With a collision-limit estimate on ωB97M-V//PBE0-D3(BJ), we obtain for the gas-phase reaction Mo(SiH3)F5 → MoF5 + SiH3 (remark: not checked against measurements) an upper bound on log10(k∞/s⁻¹) at 200 °C of 8.1, an upper bound on log10(k∞/s⁻¹) at 300 °C of 9.9 and an upper bound on log10(k∞/s⁻¹) at 400 °C of 11.2.
With LAK + Boltzmann transport with a constant mean free path, we obtain for LuPt2B (space group P6222) (r2SCAN structure) (remark: not checked against measurements) a three-axis-averaged transverse orbital Δρ/ρ(0) at Bℓ = 100 T nm (ℓ the mean free path) of 2.7 %, a three-axis-averaged transverse orbital Δρ/ρ(0) at Bℓ = 1000 T nm (ℓ the mean free path) of 100 %, a longitudinal Lorentz-force magnetoresistance Δρ/ρ0 (three-axis mean, B × mean free path = 100 T nm) of 0.91 % and a longitudinal Lorentz-force magnetoresistance Δρ/ρ0 (three-axis mean, B × mean free path = 1000 T nm) of 17 %.
With HSE06 on r2SCAN geometries, we obtain for a Ga atom (bonded to 4 O; 3.85 Å from the defect) at interstitial H (charge -1; as a hydroxyl; nearest metals Ga at 2.3 Å, Zn at 2.6 Å, Ga at 2.7 Å, Ga at 3.0 Å and In at 3.6 Å) in reduced-density amorphous InGaZnO4 (ρ = 5.24 g cm⁻³) (remark: such values missed their lab check; a learned potential made the glass; metals trap two of the electrons, and in HSE06 such forms are almost never as stable as charge +1) a gallium-71 quadrupolar coupling C_Q of -13.0 MHz.
With scalar-relativistic CCSD(T), we obtain for an isolated pair of neutral H and Cd atoms (lowest electronic state found, relative to the separate atoms) (remark: not checked against measurements) an interaction potential at an internuclear distance of 1.2 Å of 2.417 eV, an interaction potential at an internuclear distance of 1.3 Å of 1.007 eV, an interaction potential at an internuclear distance of 1.4 Å of 0.135 eV and an interaction potential at an internuclear distance of 1.5 Å of -0.374 eV.
Calculations on an arsenic substitutional on titanium (As(Ti)) in rhombohedral BaTiO3 (space group R3m) with r2SCAN with HSE06 band edges (remark: this method missed its lab check on levels) yield a 0–0 transition energy for hole capture starting from charge state -1 of 2.26 eV, a dFC (hole capture, initial charge state -1) of 0.88 eV, an average phonon energy for hole capture in charge state -1 of 75 meV, a lower bound on the electron–phonon coupling strength (Huang–Rhys S) for hole capture at defect charge -1 of 11.7, a classical barrier for nonradiative hole capture in charge state -1 of 0.54 eV and a PL FWHM (300 K, hole capture, initial charge -1) of 0.64 eV.
Calculations on Si on In's site in zinc-blende InP (space group F-43m) with DD-RSH-CAM + a hydrogenic model with r2SCAN's band mass (remark: this method missed its lab check) yield a transition level ε(+1/0) measured from the VBM of 1.45 eV and a transition level ε(+1/0) measured down from the CBM of 0.00 eV. When InP (F-43m) is measured, the defect level below the conduction band is 7 meV (for Si, donor, In site).
With RPBE on r2SCAN geometries, we obtain for an extra Cu atom in amorphous Zr61Ni39 (relaxed from the largest voids, mean over sites) (remark: the same calculation in r2SCAN missed its lab check; a learned potential made the glass; some hops end in hardly any well; single hops understate the barrier to diffusion) a min Em (single hop) of 0.50 eV.
Calculations on gaseous Be(OH)⁺ (singlet, cation of: hydroxoberyllium) with ωB97X-D3(BJ) yield a zero-point vibrational energy of 0.388 eV.
Calculations on anatase-phase TiO2 in which tin replaces 6 of the titanium atoms in 8 formula units (stress-free C2/m structure, one SQS configuration, indexed on the ideal anatase cell with a ≤ b) with PBEsol (remark: not checked against measurements) yield an a-axis length of 3.926 Å, a lattice parameter b of 3.945 Å, a length of lattice vector c of 10.215 Å, a V_cell/Z of 39.55 Å³ and a maximum lattice angle deviation from 90° of 0.2 deg.
With r2SCAN, we obtain for diffusion of the interstitial N along the Σ5 (210)[001] symmetric tilt grain boundary in L12 Al3Sc (remark: not checked against measurements) a migration barrier along [001] of 0.92 eV, a migration barrier along [1-20] of 1.08 eV, a lowest-direction migration energy relative to bulk of -0.15 eV and a migration barrier in the easiest direction minus the bulk's, plus the segregation energy of -0.90 eV.
With RPBE//rev-vdW-DF2, we obtain for SiI3* → SiI2* + I* on the Si-terminated NbSi2(10-12) surface (remark: not checked against measurements; the surface itself rearranges) an energy of reaction with all species adsorbed separately of -0.54 eV.
With RPBE//r2SCAN+rVV10, we obtain for the reaction O-H* + Mo(NtBu)2(NMe2)2 → O-Mo(NtBu)2(NMe2)* + HNMe2 (first ligand exchange) on hydroxylated monoclinic HfO2(-111), with 2.3 terminal OH and 2.3 bridging OH per nm² (1.31 nm² cell) (remark: not checked against measurements) an adsorption energy of the reactant before it reacts (negative values mean binding) of 1.84 eV, a net reaction energy including product desorption, from separated reactants to separated products of 1.27 eV, an E(separated products, best site found) − E(separated reactants) of 0.06 eV, an E(adsorbed products) − E(separated reactants), before desorption of 1.86 eV and a desorption energy of the gaseous product of -0.59 eV.